MnZrS<sub>3</sub> in P2<sub>1</sub>/m, #11 (at 300 kelvin) was studied in r2SCAN, where its frequency below which heat is carried in 100 nm grains (50%) equals 81 cm-1 and its frequency below which heat is carried in 100 nm grains (90%) equals 200 cm-1. Within r2SCAN, RbPt(SO<sub>4</sub>)<sub>2</sub> in P-1, #2 (at 600 kelvin) is found to have a cubic forces at classical thermal displacements percent of harmonic of 20, a four phonon percent of heat carrying phonons scattering of 29 and a tunnelling percent of conductivity of 38. Within r2SCAN, TlPt2Se3 in P-3m1 is found to have a rms displacement along one axis at 0 K (Tl) of 0.042 Å, a rms displacement along one axis at 0 K (Pt) of 0.033 Å and a rms displacement along one axis at 0 K (Se) of 0.040 Å. K<sub>3</sub>ZnH<sub>5</sub> in I4/mcm, #140 was studied in r2SCAN, where its rms displacement at 298 K (K, c) equals 0.156 Å, its rms displacement at 298 K (K, perpendicular to c) equals 0.163 Å, its rms displacement at 298 K (Zn, c) equals 0.120 Å, its rms displacement at 298 K (Zn, perpendicular to c) equals 0.140 Å, its rms displacement at 298 K (H, c) equals 0.217 Å and its rms displacement at 298 K (H, perpendicular to c) equals 0.225 Å. Within HSE06, KNdTe2 in R-3m is found to have an electronic permittivity of 5.87, a refractive index of 2.42, a birefringence of 0.382, a reflectance below the gap of 0.173 and an electronic polarisability of 21.8 Å³ per formula unit. Electron transport in Yb<sub>4</sub>As<sub>2</sub>O in I4/mmm, #139 was studied in r2SCAN with spin–orbit coupling (remark: The undoped crystal's own electrons and holes change the coefficient by 10 μV/K or more up to 10²⁰ per cm³ at 300 K, up to 10²¹ at 600 K and up to 10²¹ at 900 K, and the second set's often at heavier doping and lower temperature too. Those values hang on the overlap, and on giving electrons and holes the same relaxation time. r2SCAN can close a real gap), where its Seebeck coefficient at 900 K (doping 1e+18 per cm³) equals -103 μV/K, its Seebeck coefficient at 900 K (doping 1e+19 per cm³) equals -103 μV/K, its Seebeck coefficient at 900 K (doping 1e+20 per cm³) equals -102 μV/K and its Seebeck coefficient at 900 K (doping 1e+21 per cm³) equals -93 μV/K. Within r2SCAN with spin–orbit coupling, electron transport in Sr<sub>2</sub>ZnTeO<sub>6</sub> in C2/m, #12 is found to have a highest power factor over relaxation time (300 K) of 2.5 ×10¹⁰ W/(m K² s), a highest power factor over relaxation time (600 K) of 7.0 ×10¹⁰ W/(m K² s) and a highest power factor over relaxation time (900 K) of 13 ×10¹⁰ W/(m K² s). P-type conduction in SrO<sub>2</sub> in C2/c, #15 was studied in r2SCAN with spin–orbit coupling, where its Seebeck coefficient at 600 K (doping 1e+18 per cm³) equals 863 μV/K, its Seebeck coefficient at 600 K (doping 1e+19 per cm³) equals 665 μV/K, its Seebeck coefficient at 600 K (doping 1e+20 per cm³) equals 467 μV/K and its Seebeck coefficient at 600 K (doping 1e+21 per cm³) equals 270 μV/K. Within r2SCAN, Sr2MgUO6 in P21/c (remark: without LO-TO splitting) is found to have a highest zone-center phonon frequency of 744 cm-1. Ba5HfN4F2 in Amm2 was studied in r2SCAN (remark: signs depend on the cell's orientation), where its electrons' part of the Pockels coefficient (r42) equals 6.26 pm/V, its electrons' part of the Pockels coefficient (r23) equals 5.76 pm/V, its electrons' part of the Pockels coefficient (r51) equals -3.34 pm/V, its electrons' part of the Pockels coefficient (r33) equals -0.29 pm/V and its electrons' part of the Pockels coefficient (r13) equals -3.26 pm/V. Within r2SCAN+U and HSE06, YBi<sub>2</sub>NiO<sub>6</sub> in R3, #146 is found to have a largest shear thickness coupling k2 of 17.0 %, a largest clamped film e31f of 3.19 C/m² and a largest harvesting figure of 25.8 GPa. Within r2SCAN+rVV10, AuSb2Xe2F12 in P-1 (remark: without LO-TO splitting) is found to have a highest zone-center phonon frequency of 676 cm-1. Within PBEsol with spin–orbit coupling, Pd5SnSi in P4/mmm is found to have a phonon-limited resistivity at 300 K of 13.0 μΩ cm. Sc<sub>3</sub>CrO<sub>6</sub> in R-3, #148 was studied in r2SCAN+U, where its mean phonon frequency (Sc) equals 294 cm-1, its mean phonon frequency (Cr) equals 324 cm-1 and its mean phonon frequency (O) equals 449 cm-1. Holes in Cu3TaSe2S2 in Cmm2 was studied in HSE06 with spin–orbit coupling, where its highest power factor over relaxation time (with a coefficient of at least 100 microvolt per K, 300 K) equals 12 ×10¹⁰ W/(m K² s). Within r2SCAN, Gd<sub>3</sub>SbO<sub>3</sub> in C2/m, #12 is found to have a rms displacement along one axis at 0 K (Gd) of 0.033 Å, a rms displacement along one axis at 0 K (Sb) of 0.037 Å and a rms displacement along one axis at 0 K (O) of 0.058 Å. Within r2SCAN, ZnCr2Se4 in Fd-3m (at 300 K) is found to have a frequency below which heat is carried (50%) of 48 cm-1 and a frequency below which heat is carried (90%) of 114 cm-1. Li<sub>2</sub>CeBr<sub>6</sub> in P-31m, #162 was studied in r2SCAN+rVV10, where its energy above hull equals 0.0 meV/atom, its cohesive energy equals 3.58 eV/atom and its density equals 4.14 g/cm³. Within PBEsol on HSE06 bands, holes in alpha-Ga2O3 in R-3c (remark: The power factor isn't converged with the carriers' mesh of wavevectors) is found to have a conductivity mass at 300 K (a) of 1.8 m_e and a conductivity mass at 300 K (c) of 1.9 m_e. La2MoSiO8 in P21/c (at 600 K) was studied in r2SCAN, where its lattice thermal conductivity (a) equals 1.1 W/(m K), its lattice thermal conductivity (b) equals 1.2 W/(m K) and its lattice thermal conductivity (c) equals 1.4 W/(m K). Within r2SCAN, GdOCl in P4/nmm is found to have a vibrational free energy (50 K) of 44 meV/atom, a vibrational free energy (100 K) of 41 meV/atom, a vibrational free energy (200 K) of 26 meV/atom, a vibrational free energy (298 K) of 2 meV/atom, a vibrational free energy (600 K) of -114 meV/atom and a vibrational free energy (1000 K) of -326 meV/atom. Within r2SCAN, Rh<sub>2</sub>Ge in Pnma, #62 is found to have a resistivity rise at 300 K of 0.36 % per K, a resistivity at 77 K of 9.9 μΩ cm, a resistivity of 8nm wire along best of three axes at 300 K of 61 μΩ cm, a current weighted mean free path at 300 K of 2.9 nm, a Drude lifetime at 300 K of 9.0 fs and an electronic thermal conductivity by Wiedemann Franz at 300 K of 12 W/(m K). Within r2SCAN, YCuMgSe<sub>3</sub> in P2<sub>1</sub>/m, #11 is found to have an energy above hull of 24 meV/atom, a cohesive energy of 4.31 eV/atom and a density of 5.34 g/cm³. P-type conduction in FeP<sub>3</sub> in P-1, #2 was studied in r2SCAN with spin–orbit coupling (remark: The undoped crystal's own electrons and holes change the coefficient by 10 μV/K or more up to 10¹⁸ per cm³ at 600 K and up to 10¹⁹ at 900 K, and the second set's often at heavier doping and lower temperature too. Those values, of which some even have their sign reversed, hang on the gap, and on giving electrons and holes the same relaxation time. r2SCAN usually makes a gap too narrow), where its highest power factor over relaxation time (300 K) equals 7.8 ×10¹⁰ W/(m K² s), its highest power factor over relaxation time (600 K) equals 15 ×10¹⁰ W/(m K² s) and its highest power factor over relaxation time (900 K) equals 20 ×10¹⁰ W/(m K² s).